| crystal | case | theory | remark | result |
|---|---|---|---|---|
| amorphous In-Ga-Zn oxide (In:Ga:Zn = 1:1:4) | Zn atom (neighbours O at 1.99, 2.00, 2.01 and 2.04 Å; H at 1.70 Å; nearest metal Zn at 3.02 Å; 1.7 Å from the defect) at interstitial H (charge 0; as H on metal; nearest metals Zn at 1.7 Å, Zn at 1.7 Å, Zn at 3.3 Å, Ga at 3.4 Å and In at 3.5 Å) | HSE06 on r²SCAN geometries | a learned potential made the glass; the structure isn't a minimum in HSE06; this form is never the stable one in HSE06 | s-projected atomic spin population (PAW sphere) -0.017 electrons; p component of the local spin magnetization in the PAW sphere -0.005 electrons; d spin density integrated over the atom's PAW sphere 0.092 electrons |
| amorphous oxide with a metal composition of In:Ga:Zn = 5:1:6 | O atom (bonded to 4 Zn; 3.14 Å from the defect) at an O vacancy holding two H (charge +2; as one H on metal and a hydroxyl; the missing O was bonded to 2 In and 1 Ga; nearest metals Ga at 1.7 Å, In at 2.1 Å, Zn at 3.2 Å, In at 3.3 Å and Zn at 3.4 Å) | r²SCAN | not checked against measurements; a learned potential made the glass; without the cell's charged background, about 0.2 eV higher per unit of positive charge; with the core hole its sign may differ | initial-state chemical shift of the O 1s binding energy from its mean in the defect-free film 0.05 eV; O 1s BE shift (initial state only, same atom, defective minus pristine) -0.04 eV |
| C15b Be5Au | relaxed using the r2SCAN functional | HSE | - | ballistic-limit conductance per cross-sectional area, current crossing the (001) plane 0.571 ×10¹⁵ S/m²; ballistic-limit conductance per cross-sectional area, current crossing the (110) plane 0.557 ×10¹⁵ S/m²; ballistic-limit conductance per cross-sectional area, current crossing the (111) plane 0.555 ×10¹⁵ S/m² |
| sphalerite (ZnS) | V_S–V_S center, lowest-energy structure taken separately for each charge | DD-r²SCAN | not checked against measurements | relaxation volume ΔV_rel of the 0 charge state -30.6 Å³; lower bound over defect orientations of the formation energy change per unit tensile biaxial strain in the (001) plane, defect charge 0 106 meV/%; max. slope of formation energy vs. (001) biaxial tensile strain across orientational variants of the defect, charge 0 131 meV/%; strain derivative of the defect formation energy for uniaxial stress along [110] (tensile strain positive), charge state 0, minimum over defect orientations 35 meV/%; rate of change of the formation energy with uniaxial-stress tensile strain along [110], q = 0, highest value over orientations 97 meV/% |